Calculated properties

* surface reaction HfNI<sub>3</sub>_ads → HfNI<sub>2</sub>_ads + I_ads on HfN(100), Hf/N termination: rev-vdW-DF2 (remark: the saddle has no imaginary mode on a rigid slab) r(Hf···I) of the scissile bond in the transition structure 4.90 Å, total net Bader charge of the adsorbed species in the TS geometry -1.39 e, zero-point vibrational energy correction to the forward reaction barrier 0.00 eV